TaWMoP3 [P3m1, no. 156], neutral molybdenum on the tungsten site, 24 atoms per supercell, pure elements as reference
functional: DFT (LDA)
formation energy: -0.47 eV

Ge3Si5 [P3m1], neutral Ge interstitial, 32-atom cell, Si-rich
functional: DFT (LDA)
formation energy: 2.96 eV